Computed values

* a-In-Ga-O (cation ratio In:Ga = 1:1), O atom (bonded to 1 In and 2 Ga; 2.71 Å from the defect) at an O vacancy holding two H (charge 0; as two H on metals; the missing O was bonded to 1 In and 2 Ga; nearest metals Ga at 1.9 Å, Ga at 2.0 Å, In at 2.2 Å, In at 3.5 Å and Ga at 3.7 Å): HSE06 on r²SCAN geometries (remark: such values missed their lab check; a learned potential made the glass) ¹⁷O quadrupole coupling C_Q (eQV_zz/h) 5.17 MHz
* amorphous multicomponent oxide with In, Ga and Zn cations in a mole ratio of 4:1:1, O atom (bonded to 3 In and 1 Zn at 2.06 to 2.38 Å), undefected host, quenched structure no. 3: r²SCAN with semicore states (remark: such values missed their lab check; a learned potential made the glass; the sign means little, as η is near 1) ¹⁷O quadrupole coupling C_Q (eQV_zz/h) 3.41 MHz
* amorphous In-Ga-Zn oxide (In:Ga:Zn = 2:3:1), O atom (bonded to 2 Ga and 1 Zn; 3.23 Å from the defect) at interstitial H (charge -1; as a hydroxyl; nearest metals Ga at 2.3 Å, Ga at 2.4 Å, Ga at 2.5 Å, In at 2.5 Å and In at 2.8 Å): LAK on r²SCAN geometries (remark: such values missed their lab check; a learned potential made the glass; it may ionize in a larger cell; metals trap two of the electrons, and in HSE06 such forms are almost never as stable as charge +1) ¹⁷O quadrupole coupling C_Q (eQV_zz/h) 5.06 MHz
* amorphous multicomponent oxide with In, Ga and Zn cations in a mole ratio of 5:1:6, O atom (bonded to 3 In and 1 Zn; 1.64 Å from the defect) at interstitial H (charge -1; as a hydroxyl; nearest metals In at 2.5 Å, In at 2.6 Å, Zn at 2.6 Å, Zn at 2.7 Å and In at 2.9 Å): DFT (r2SCAN) (remark: such values missed their lab check; a learned potential made the glass; it may ionize in a larger cell; metals trap two of the electrons, and in HSE06 such forms are almost never as stable as charge +1; includes a lasting rearrangement of the glass) ¹⁷O quadrupole coupling C_Q (eQV_zz/h) -1.45 MHz, asymmetry parameter η of the electric field gradient tensor 0.69
* a-InGaZnO4 (low density, 4.75 g/cc), O atom (neighbours Zn at 1.90 Å (which has 4 O), Zn at 1.95 Å (4 O), In at 2.08 Å (5 O), Zn at 2.15 Å (3 O); 3.63 Å from the defect) at an O vacancy holding one H (charge +1; as H on metal; the missing O was bonded to 2 In and 1 Ga; nearest metals Ga at 1.9 Å, In at 2.4 Å, In at 2.9 Å, Zn at 3.3 Å and Zn at 4.0 Å): LAK on r²SCAN geometries (remark: such values missed their lab check; a learned potential made the glass; the sign means little, as η is near 1) ¹⁷O quadrupole coupling C_Q (eQV_zz/h) -2.11 MHz, asymmetry parameter η of the electric field gradient tensor 0.91
* amorphous In-Ga-Zn oxide (In:Ga:Zn = 1:3:2), O atom (bonded to 2 Ga and 1 Zn; to 3 Ga and 1 Zn without the defect; 3.50 Å from the defect) at interstitial H (charge -1; as a hydroxyl; nearest metals Ga at 2.4 Å, Zn at 2.7 Å, Ga at 2.9 Å, In at 3.1 Å and In at 3.2 Å): HSE06 on r²SCAN geometries (remark: such values missed their lab check; a learned potential made the glass; metals trap two of the electrons, and in HSE06 such forms are almost never as stable as charge +1; includes a lasting rearrangement of the glass) ¹⁷O quadrupole coupling C_Q (eQV_zz/h) 3.61 MHz
* amorphous multicomponent oxide with In, Ga and Zn cations in a mole ratio of 1:1:2, O atom (bonded to 1 Ga and 2 Zn; 2.76 Å from the defect) at interstitial H (charge -1; as H on metal; nearest metals Ga at 1.6 Å, Zn at 2.1 Å, Ga at 2.6 Å, Zn at 2.7 Å and Ga at 3.1 Å): LAK on r²SCAN geometries (remark: such values missed their lab check; a learned potential made the glass; usually not the lowest form at this charge) ¹⁷O quadrupole coupling C_Q (eQV_zz/h) 4.00 MHz
* amorphous multicomponent oxide with In, Ga and Zn cations in a mole ratio of 4:2:3, O atom (bonded to 1 In and 2 Zn; to 1 In and 3 Zn without the defect; 3.29 Å from the defect) at interstitial H (charge -1; as a hydroxyl; nearest metals Ga at 2.4 Å, Zn at 2.6 Å, Zn at 2.8 Å, In at 2.9 Å and Ga at 3.0 Å): LAK on r²SCAN geometries (remark: such values missed their lab check; a learned potential made the glass; metals trap two of the electrons, and in HSE06 such forms are almost never as stable as charge +1) ¹⁷O quadrupole coupling C_Q (eQV_zz/h) 3.83 MHz